r²SCAN+D3(BJ)-ATM gives BaOsF6 (R-3m, No. 166) (at 5 GPa) (remark: doubtful: the result may have an error that comes from the set-up or the analysis) a largest atomic spin magnetic moment of 1.196 Bohr magnetons.
r²SCAN+D3(BJ) gives TaFeTe2 (P3m1) (spins up-up-down) a largest atomic spin magnetic moment of 1.568 Bohr magnetons.